Relaxed structures from a DFT study of a P vacancy near the interface of pseudomorphic In0.5Ga0.5As on InP(001)

They can include metastable forms and reference structures, such as a clean host or a free molecule. Learned potentials proposed many of the starting structures, and made any amorphous part.

A periodic cell (As112Ga48In144P79, charge -1), relaxed in HSE06:
383
Lattice="11.8138 11.8138 0 -11.8138 11.8138 0 0 0 35.5036" pbc="T T T"
As -1.537 1.566 0.738
As 1.534 4.337 0.742
As -7.445 7.473 0.734
As -1.536 7.476 0.742
As 4.371 7.474 0.742
As -4.372 10.246 0.74
As 1.535 10.247 0.742
As 7.442 10.246 0.739
As -7.442 13.38 0.739
As -1.536 13.382 0.74
As 4.372 13.384 0.739
As -4.373 16.151 0.74
As 1.535 16.153 0.737
As 7.44 16.152 0.739
As -1.533 19.289 0.734
As 1.534 22.057 0.736
In 0 -0.002 2.175
Ga -2.955 2.953 2.224
Ga 2.954 2.952 2.226
In -5.91 5.907 2.174
In 0 5.907 2.178
In 5.908 5.907 2.178
Ga -2.955 8.861 2.228
Ga 2.953 8.861 2.227
Ga 8.862 8.86 2.224
In -5.907 11.813 2.178
In -0.001 11.815 2.178
In 5.907 11.815 2.175
Ga -2.954 14.768 2.227
Ga 2.953 14.769 2.225
In 0 17.722 2.175
Ga 2.952 20.673 2.223
As -1.599 4.453 3.672
As 4.31 4.453 3.673
As -4.314 7.361 3.673
As 1.596 7.361 3.673
As -7.506 10.359 3.672
As -1.598 10.362 3.674
As 4.31 10.362 3.672
As 10.217 10.359 3.673
As -10.218 13.266 3.672
As -4.311 13.268 3.674
As 1.596 13.27 3.674
As 7.503 13.268 3.672
As -1.596 16.269 3.673
As 4.308 16.269 3.674
As -4.307 19.175 3.673
As 1.596 19.175 3.673
In -0.001 2.953 5.122
In -5.91 8.861 5.127
In -0.001 8.861 5.123
In 5.908 8.862 5.122
In -5.907 14.768 5.125
In 0 14.77 5.126
In 5.906 14.768 5.123
In 0 20.674 5.126
Ga -2.955 5.907 5.163
Ga 2.953 5.907 5.163
Ga -8.861 11.813 5.165
Ga -2.955 11.815 5.166
Ga 2.954 11.816 5.164
Ga 8.86 11.814 5.164
Ga -2.951 17.722 5.167
Ga 2.952 17.723 5.168
As -4.323 4.424 6.616
As 1.583 4.423 6.614
As -1.585 7.392 6.614
As 4.322 7.393 6.614
As -10.23 10.33 6.619
As -4.324 10.331 6.617
As 1.583 10.332 6.614
As 7.49 10.332 6.616
As -7.491 13.297 6.617
As -1.586 13.301 6.618
As 4.323 13.3 6.616
As 10.229 13.299 6.616
As -4.323 16.238 6.617
As 1.583 16.24 6.62
As -1.582 19.205 6.622
As 4.32 19.207 6.623
In -0.001 0.002 8.091
Ga -2.953 2.955 8.09
Ga 2.952 2.955 8.088
In -5.905 5.908 8.092
In 0 5.908 8.087
In 5.905 5.909 8.088
Ga -8.864 8.864 8.099
Ga -2.953 8.861 8.088
Ga 2.952 8.862 8.087
Ga 8.858 8.863 8.091
In -5.907 11.815 8.094
In 0 11.815 8.089
In 5.907 11.817 8.091
Ga -2.955 14.769 8.095
Ga 2.954 14.769 8.091
In 0.003 17.723 8.101
As -1.589 4.431 9.559
As 4.313 4.433 9.557
As -4.311 7.384 9.56
As 1.59 7.386 9.557
As -7.496 10.339 9.567
As -1.591 10.337 9.558
As 4.312 10.34 9.557
As 10.218 10.341 9.562
As -10.223 13.293 9.559
As -4.316 13.292 9.566
As 1.59 13.293 9.559
As 7.498 13.295 9.562
As -1.595 16.247 9.567
As 4.319 16.244 9.562
As -4.322 19.202 9.56
As 1.59 19.203 9.576
In 0.002 2.957 11.036
Ga -2.944 5.911 11.035
Ga 2.952 5.911 11.033
In -5.899 8.862 11.038
In 0 8.861 11.035
In 5.897 8.862 11.036
Ga -8.862 11.82 11.037
Ga -2.951 11.812 11.037
Ga 2.951 11.816 11.034
Ga 8.858 11.818 11.038
In -5.913 14.772 11.036
In -0.001 14.766 11.037
In 5.91 14.771 11.042
Ga -2.964 17.726 11.037
Ga 2.966 17.724 11.04
In -0.017 20.676 11.046
As -4.312 4.442 12.505
As 1.585 4.443 12.504
As -1.575 7.374 12.509
As 4.313 7.38 12.507
As -10.228 10.342 12.501
As -4.311 10.338 12.511
As 1.582 10.348 12.502
As 7.478 10.352 12.502
As -7.498 13.293 12.509
As -1.582 13.278 12.509
As 4.321 13.285 12.504
As 10.232 13.287 12.506
As -4.336 16.262 12.506
As 1.58 16.264 12.497
As -1.618 19.203 12.519
As 4.353 19.178 12.517
Ga -8.851 8.85 13.943
Ga -2.959 14.772 13.945
Ga 2.955 14.783 13.946
Ga -2.945 2.963 13.966
Ga 2.95 2.97 13.973
In -5.852 5.919 14.036
In 0.016 5.915 14.012
In 5.892 5.913 14.012
Ga -2.936 8.858 13.976
Ga 2.938 8.861 13.967
Ga 8.808 8.863 13.986
In -5.906 11.815 13.985
In 0.003 11.807 14.012
In 5.898 11.813 14.007
In -0.012 17.733 13.987
In -0.001 23.624 13.996
As -7.486 10.29 15.424
As 4.29 10.322 15.45
As 10.205 10.31 15.436
As -10.211 13.303 15.443
As -4.314 13.317 15.428
As 1.591 13.343 15.43
As 7.504 13.317 15.439
As -1.625 16.25 15.427
As 4.323 16.232 15.434
As 1.596 19.223 15.431
As -1.575 4.408 15.457
As 4.291 4.436 15.472
As -4.221 7.386 15.507
As 1.594 7.416 15.468
As 7.416 7.444 15.5
As -1.576 10.296 15.469
In -0.003 2.933 16.947
In -5.875 8.852 16.926
Ga -8.85 11.782 16.863
Ga -2.952 11.817 16.872
Ga 2.946 11.845 16.88
Ga 8.84 11.797 16.883
In -5.915 14.769 16.923
In -0.012 14.805 16.91
In 5.927 14.791 16.935
Ga -2.998 17.739 16.877
Ga 2.962 17.729 16.877
In -0.011 20.667 16.928
Ga -2.809 5.92 17.009
Ga 2.941 5.936 16.962
In 0.002 8.841 17.012
In 5.756 8.845 17.059
As -7.405 13.135 18.33
As -1.58 13.271 18.33
As -4.336 4.528 18.375
As 1.535 4.487 18.377
As -10.279 10.414 18.353
As -4.322 10.393 18.36
As 7.407 10.42 18.363
As 1.524 10.486 18.36
As 4.377 13.228 18.354
As 10.269 13.169 18.36
As -4.436 16.384 18.361
As 1.535 16.352 18.354
As -1.559 19.109 18.356
As 4.393 19.103 18.356
As -1.282 7.175 18.589
As 4.112 7.414 18.584
In -2.934 2.942 19.923
In -2.858 8.822 19.894
In -8.851 8.851 19.906
In 8.824 8.851 19.92
In -0.036 11.891 19.908
In -8.83 14.699 19.864
In -3.001 14.814 19.905
In 2.955 14.787 19.917
In -5.874 5.918 19.97
In 5.801 5.947 19.952
In -5.869 11.775 19.955
In 5.888 11.824 19.962
In -0.011 17.731 19.953
In -0.003 23.607 19.965
In 2.528 8.981 20.31
In 0.429 5.809 20.391
P 1.469 1.477 21.404
P -1.445 4.362 21.425
P -4.388 7.409 21.403
P 7.329 7.402 21.404
P -7.365 10.3 21.404
P -1.459 10.37 21.369
P 4.413 10.361 21.423
P -4.437 13.311 21.398
P 1.471 13.334 21.403
P 7.377 13.31 21.412
P -7.392 16.164 21.378
P -1.487 16.239 21.402
P 4.451 16.239 21.407
P 1.47 19.219 21.405
P -1.488 22.111 21.407
In 2.598 5.768 22.533
In 0.371 8.967 22.497
In -2.937 11.825 22.846
In -2.987 17.728 22.847
In -0.046 2.874 22.934
In -2.857 5.938 22.852
In 5.809 8.826 22.891
In -5.875 8.851 22.884
In -8.862 11.796 22.851
In 8.816 11.77 22.862
In 2.997 11.887 22.892
In -5.924 14.75 22.887
In -0.002 14.785 22.886
In 5.949 14.808 22.898
In 2.963 17.729 22.86
In -0.012 20.664 22.898
P 4.203 7.275 24.144
P -1.245 7.474 24.126
P -4.368 4.478 24.339
P -7.369 7.379 24.346
P -4.39 10.336 24.333
P 7.33 10.3 24.341
P 1.506 10.392 24.323
P -7.382 13.251 24.349
P -1.487 13.308 24.344
P -4.458 16.253 24.334
P 1.481 16.266 24.349
P -1.504 19.185 24.347
P 1.48 22.141 24.349
P 1.456 4.354 24.357
P 10.289 13.211 24.375
P 4.464 13.349 24.372
In 0.009 5.926 25.739
In 5.771 5.914 25.696
In -2.808 8.843 25.683
In 2.942 8.834 25.739
In -2.95 2.952 25.818
In -5.869 5.92 25.812
In 8.821 8.843 25.813
In -8.851 8.852 25.814
In -5.885 11.789 25.81
In 0.007 11.829 25.794
In 5.901 11.812 25.818
In -8.863 14.727 25.817
In -2.972 14.783 25.808
In 2.963 14.801 25.829
In -0.01 17.727 25.815
In -0.012 23.588 25.833
P -4.343 7.413 27.219
P 7.298 7.35 27.226
P 4.411 4.421 27.272
P -1.457 4.45 27.255
P 1.475 7.38 27.261
P -7.369 10.326 27.288
P -1.452 10.337 27.265
P 4.41 10.312 27.254
P -10.347 13.258 27.297
P -4.43 13.288 27.285
P 1.48 13.305 27.282
P 7.381 13.289 27.292
P -1.488 16.249 27.287
P 4.455 16.27 27.294
P 1.475 19.196 27.291
P -1.502 22.119 27.297
In 0.001 2.96 28.738
In -2.938 5.911 28.736
In 2.94 5.905 28.742
In -5.853 8.852 28.718
In 0.014 8.856 28.74
In 5.889 8.852 28.735
In -2.942 11.805 28.739
In 2.95 11.803 28.736
In -5.914 14.768 28.743
In -3.004 17.723 28.721
In -8.857 11.795 28.763
In 8.855 11.809 28.762
In -0.002 14.773 28.753
In 5.91 14.769 28.76
In 2.964 17.731 28.762
In -0.011 20.659 28.763
P -1.48 1.487 30.224
P -4.413 4.431 30.223
P 1.479 4.42 30.23
P -7.356 7.402 30.214
P -1.473 7.392 30.226
P 4.415 7.385 30.226
P -4.411 10.329 30.227
P 1.483 10.329 30.229
P 7.374 10.319 30.223
P -7.39 13.294 30.229
P -1.48 13.294 30.226
P 4.42 13.29 30.223
P -4.437 16.233 30.229
P 1.484 16.242 30.23
P -1.513 19.189 30.216
P 1.478 22.13 30.236
In -0.001 0 31.681
In -2.95 2.955 31.717
In 2.951 2.95 31.719
In -5.898 5.908 31.68
In 0.001 5.907 31.684
In 5.897 5.906 31.683
In -8.845 8.855 31.713
In -2.944 8.858 31.719
In 2.952 8.858 31.72
In 8.85 8.856 31.716
In -5.902 11.811 31.677
In 0.002 11.813 31.682
In 5.902 11.809 31.68
In -2.956 14.765 31.714
In 2.953 14.764 31.716
In -0.014 17.719 31.674
P 4.432 4.448 33.184
P -1.47 4.451 33.184
P -4.431 7.364 33.183
P 1.47 7.361 33.185
P -7.373 10.358 33.18
P -1.468 10.359 33.184
P 4.434 10.357 33.184
P 10.338 10.355 33.175
P -10.344 13.267 33.182
P -4.436 13.268 33.18
P 1.471 13.269 33.182
P 7.376 13.268 33.175
P -1.475 16.262 33.18
P 4.439 16.265 33.175
P -4.442 19.173 33.183
P 1.47 19.173 33.167
In 0 2.952 34.636
In -5.904 8.859 34.635
In 0.001 8.86 34.638
In 5.905 8.859 34.637
In -5.907 14.765 34.635
In -0.001 14.767 34.635
In 5.907 14.767 34.631
In 0.002 20.673 34.625
In -2.952 5.907 34.683
In 2.952 5.905 34.684
In -8.859 11.812 34.679
In -2.953 11.814 34.681
In 2.953 11.814 34.682
In 8.859 11.813 34.677
In -2.956 17.719 34.68
In 2.951 17.719 34.672
